With PET-OMat-S (machine-learned potential), we obtain for ScRuNiIn (F4̄3m, #216) an E_f of -0.36 eV per atom.
Calculations on BeMg₃O₄ (I4̄2m, #121) with LDA yield an E_f of -2.86 eV per atom.
With LAK, we obtain for Ti₂FeIr₂PtAl₂ (P4̄m2, #115) (remark: doubtful: it includes the strain energy of another functional's geometry) an E_f of -0.89 eV per atom.
With r2SCAN+rVV10, we obtain for A15 Nb3Si (Pm-3n) an E_f of -0.42 eV per atom.
With SOGGA, we obtain for TiCo₄Al₃ (I4/mmm, #139) an E_f of -0.62 eV per atom.
Calculations on Cd₃Au₃Ag₂ (C2/m, #12) with MS-PBEl (remark: doubtful: it includes the strain energy of another functional's geometry) yield an E_f of -0.14 eV per atom.
Calculations on MgHgZn₂S₄ (P3m1, #156) with PET-OMat-S (machine-learned potential) yield an E_f of -0.77 eV per atom.
Calculations on Pb₃Si₄Ge₇ (R3m, #160) with r2SCAN+SOC (remark: doubtful: it includes the strain energy of another functional's geometry) yield an E_f of 0.21 eV per atom.
With RPA@r2SCAN, we obtain for GaAl₂BN₄ (P3m1, #156) an E_f of -1.01 eV per atom.
Calculations on SrCaAuAg (Amm2, #38) with HSE06 (remark: doubtful: it includes the strain energy of another functional's geometry) yield an E_f of -0.50 eV per atom.
With r2SCAN, we obtain for Pb₄Se₃Te (Cmmm, #65) an E_f of -0.63 eV per atom.
With HSE06, we obtain for Ag3WO3F3 (R3) an E_f of -1.54 eV per atom.
With MS0, we obtain for Ca₂BiTaO₆ (R3̄, #148) an E_f of -2.65 eV per atom.
Calculations on Ti₂Ni (I4/mmm, #139) with AM05 yield an E_f of -0.30 eV per atom. Experiment gives Ti2Ni (Fd-3m) a formation enthalpy of -20 kcal/mol, or -0.289 eV/atom (298 K).
With LDA, we obtain for K₂PdH₆ (Fm3̄m, #225) an E_f of -0.39 eV per atom.
Calculations on Na₂Be₂AsP (C2/m, #12) with LDA yield an E_f of -0.44 eV per atom.
With SCAN, we obtain for Ca₆SiGeO₂ (Imm2, #44) (remark: doubtful: it includes the strain energy of another functional's geometry) an E_f of -1.69 eV per atom.
Calculations on Cs4IrO4 (C2/m) with MACE-MPA-0 (machine-learned potential) yield an E_f of -1.28 eV per atom.
Calculations on P₄SeS (P1̄, #2) with rVV10 yield an E_f of -0.04 eV per atom.
With LDA, we obtain for WVS₂Se₂ (P6̄m2, #187) (remark: doubtful) an E_f of -0.87 eV per atom.
Calculations on ScAl₂Si₂ (P3̄m1, #164) with r2SCAN yield an E_f of -0.33 eV per atom.
With PET-OMat-S+D3(BJ) (machine-learned potential), we obtain for Cd₄SSe₂Te (Amm2, #38) an E_f of -0.51 eV per atom.
Calculations on Ba2LaZrO6 (C2/m) with MACE-MPA-0 (machine-learned potential) yield an E_f of -3.07 eV per atom.
With revTPSS, we obtain for CaLa2GeN (P4/mmm) (remark: doubtful: it includes the strain energy of another functional's geometry) an E_f of -0.95 eV per atom.